First-principles data

the reaction Al(N(CH3)2)3I* → Al(N(CH3)2)2I* + N(CH3)2* on Al-terminated D023-ZrAl3(110) by optB88-vdW//rev-vdW-DF2 (remark: the same calculation in rev-vdW-DF2 missed its lab check) -> transition-state energy relative to the adsorbed reactant 0.41 eV
the reaction Al(C2H5)3* → Al(C2H5)2* + C2H5* on Al/Rh-terminated RhAl(110) precovered with 3.0 PF3 per nm², 1.01 nm² cell by r2SCAN+rVV10//rev-vdW-DF2 (remark: the same calculation in rev-vdW-DF2 missed its lab check on clean surfaces' barriers; a bond is so stretched that an adsorbate may be little more than its pieces; the layer rearranges into a higher form than its reference, and a lower one may exist; an adsorbed state may be short-lived; it may split as it lands) -> transition-state energy relative to the adsorbed reactant 0.20 eV
elementary step CHCHCCH(O)CH2CH2CC* + * → CCHCCH(O)CH2CH2CC* + H* on Ir(100) by rev-vdW-DF2 (remark: this method missed its lab check) -> transition-state energy relative to the adsorbed reactant 1.04 eV
MoO(OH)Cl2* → MoO2Cl2* + H* on the Mo/Si-terminated (110) surface of tetragonal MoSi2 by rev-vdW-DF2 (remark: this method missed its lab check) -> transition-state energy relative to the adsorbed reactant 0.82 eV
the reaction Mo(CH2CHCHCH2)3* → Mo(CH2CHCHCH2)2* + CH2CHCHCH2* on Mo(110) precovered with 11.4 H per nm², 1.75 nm² cell by optB88-vdW//rev-vdW-DF2 (remark: the same calculation in rev-vdW-DF2 missed its lab check on clean surfaces' barriers; the barrier may be far too high, as the path may not begin at the reactant's lowest pose) -> transition-state energy relative to the adsorbed reactant 1.50 eV, apparent activation barrier, referenced to the gas-phase reactant -1.22 eV
reaction C2* → 2 C* on Al/Cu-terminated η2-CuAl(001) (axes b < c < a) by r2SCAN+rVV10//rev-vdW-DF2 (remark: the same calculation in rev-vdW-DF2 missed its lab check; the surface itself rearranges) -> transition-state energy relative to the adsorbed reactant 2.95 eV
the reaction Al(CH3CH(CH2)CH3)(iPr-amd)* → Al(CH3CH(CH2)CH3)* + iPr-amd* on Al-terminated NiAl(100), iPr-amd: N,N'-diisopropylacetamidinate by r2SCAN+rVV10//rev-vdW-DF2 (remark: the same calculation in rev-vdW-DF2 missed its lab check; DFT didn't follow the whole path) -> transition-state energy relative to the adsorbed reactant 1.09 eV
surface reaction cyclo[CH2CH2CH2CHCH]* → cyclo[CH2CH2CHCHCH]* + H* over the Si-terminated (210) facet of HfSi (axes b < c < a) by r2SCAN+rVV10//rev-vdW-DF2 (remark: the same calculation in rev-vdW-DF2 missed its lab check) -> transition-state energy relative to the adsorbed reactant 0.90 eV, apparent activation barrier, referenced to the gas-phase reactant -0.12 eV
the reaction HMe-amd* → Me-amd* + H* on Al/Ru-terminated RuAl(110), HMe-amd: N,N'-dimethylacetamidine, Me-amd: N,N'-dimethylacetamidinate by rev-vdW-DF2 (remark: this method missed its lab check) -> transition-state energy relative to the adsorbed reactant 0.87 eV, apparent activation barrier, referenced to the gas-phase reactant -1.19 eV
fragmentation of surface-bound Mo(NH3)P(PF3)3 into surface-bound Mo(NH3)P(PF3)2 and PF3 on the (001) face of beta-Mo2N terminated by molybdenum and nitrogen by RPBE//rev-vdW-DF2 -> transition-state energy relative to the adsorbed reactant 0.83 eV
CH3O* → CH3* + O* on θ-CuAl2(101) (Al/Cu-terminated) by optB88-vdW//rev-vdW-DF2 (remark: the same calculation in rev-vdW-DF2 missed its lab check) -> transition-state energy relative to the adsorbed reactant 1.38 eV
the reaction SiCl4* → SiCl3* + Cl* on Si-terminated CoSi2(111) precovered with 16.1 Si per nm², 1.12 nm² cell by r2SCAN+rVV10//rev-vdW-DF2 (remark: the same calculation in rev-vdW-DF2 missed its lab check on clean surfaces' barriers) -> transition-state energy relative to the adsorbed reactant 0.91 eV, apparent activation barrier, referenced to the gas-phase reactant 0.53 eV
reaction C2* → 2 C* on Al/Co-terminated CoAl(110) precovered with 14.3 Al per nm², simulation cell of 0.91 nm² in the surface plane by optB88-vdW//rev-vdW-DF2 (remark: the same calculation in rev-vdW-DF2 missed its lab check on clean surfaces' barriers; an adsorbed state may be short-lived; the barrier may be too high, as the path starts above the reactants' lowest state; the surface itself rearranges) -> transition-state energy relative to the adsorbed reactant 0.90 eV
the reaction AlH2(N(CH3)3)* → AlH(N(CH3)3)* + H* on Pt(111) by RPBE//rev-vdW-DF2 (remark: a pose with a barely broken bond is lower; the path may rise further; only an estimate, as no saddle converged) -> transition-state energy relative to the adsorbed reactant 0.23 eV
reaction Ru(C2H5)Cp(CO)2* → Ru(CH3CH)Cp(CO)2* + H* on Ru(0001) precovered with 10.1 O per nm², simulation cell of 1.59 nm² in the surface plane by rev-vdW-DF2 (remark: this method missed its lab check on clean surfaces' barriers; the barrier may be too high, as the path starts above the reactants' lowest state) -> transition-state energy relative to the adsorbed reactant 1.25 eV
AlI3(a) → AlI2(a) + I(a) on Al-terminated Al3Ti(110) predosed to a coverage of 10.0 Cl atoms/nm², simulation cell of 1.4 nm² in the surface plane by optB88-vdW//rev-vdW-DF2 (remark: the same calculation in rev-vdW-DF2 missed its lab check on clean surfaces' barriers; the surface itself rearranges; the layer has a lower arrangement that the search missed; may include a further rebuilding of the surface) -> transition-state energy relative to the adsorbed reactant 1.34 eV
elementary step H2O* → OH* + H* on CH2CHCH2-covered Rh(211) with 2.8 preadsorbed CH2CHCH2 per nm², simulation cell of 1.07 nm² in the surface plane by r2SCAN+rVV10//rev-vdW-DF2 (remark: the same calculation in rev-vdW-DF2 missed its lab check on clean surfaces' barriers; the slab's lower magnetic state isn't used) -> transition-state energy relative to the adsorbed reactant 0.77 eV, reverse activation energy relative to the separately adsorbed products 1.09 eV, transition-state energy relative to that on the clean surface, both referenced to the gas phase 0.30 eV
the reaction AlH3(N(CH3)3)* → AlH2(N(CH3)3)* + H* on Al/Ir-terminated IrAl(110) precovered with 15.6 Ir per nm², 1.02 nm² cell by RPBE//rev-vdW-DF2 (remark: a bond is so stretched that an adsorbate may be little more than its pieces; an adsorbed state may be short-lived; it may split as it lands) -> transition-state energy relative to the adsorbed reactant 0.06 eV
HCHO(ads) → HCO(ads) + H(ads) on C54-TiSi2(131) (Si/Ti termination, a < b < c) by optB88-vdW//rev-vdW-DF2 (remark: the same calculation in rev-vdW-DF2 missed its lab check) -> transition-state energy relative to the adsorbed reactant 0.87 eV, apparent activation barrier, referenced to the gas-phase reactant -1.48 eV
cleavage of SiHCl3* into SiCl3* + H* on a NiSi2(111) slab terminated by Si and pre-covered by 7.8 CO per nm², simulation cell of 1.15 nm² in the surface plane by optB88-vdW//rev-vdW-DF2 (remark: the same calculation in rev-vdW-DF2 missed its lab check on clean surfaces' barriers; the surface itself rearranges; the layer rearranges into a lower form than its reference; the layer has a lower arrangement that the search missed; counts from the reactant's rearranged layer; the top may be too high, as its layer is in a higher form than the reactant's; the layer is metastable; only an estimate, as no saddle converged) -> transition-state energy relative to the adsorbed reactant 2.17 eV
splitting of surface-bound SiH3I into surface-bound SiH2I and one hydrogen adatom on the nickel/silicon-terminated (010) face of NiSi (b the shortest axis, c the longest) by RPBE//rev-vdW-DF2 (remark: it probably has a faster way to split) -> transition-state energy relative to the adsorbed reactant 0.09 eV, apparent activation barrier, referenced to the gas-phase reactant -0.15 eV
surface decomposition of CH3CHCH2* to CH3CHCH* + H* on the Si termination of Mo5Si3(110) by r2SCAN+rVV10//rev-vdW-DF2 (remark: the same calculation in rev-vdW-DF2 missed its lab check) -> transition-state energy relative to the adsorbed reactant 0.77 eV, apparent activation barrier, referenced to the gas-phase reactant -0.78 eV
the reaction AlCpCl2* → AlCpCl* + Cl* on Al-terminated Ni2Al3(10-11) by r2SCAN+rVV10//rev-vdW-DF2 (remark: the same calculation in rev-vdW-DF2 missed its lab check) -> transition-state energy relative to the adsorbed reactant 0.41 eV, apparent activation barrier, referenced to the gas-phase reactant -2.04 eV
SiBr2I* dissociation into SiBrI* + Br* on ScSi(010) (Sc/Si termination, c < a < b setting) by optB88-vdW//rev-vdW-DF2 (remark: the same calculation in rev-vdW-DF2 missed its lab check; further bonds break past the saddle) -> transition-state energy relative to the adsorbed reactant 0.05 eV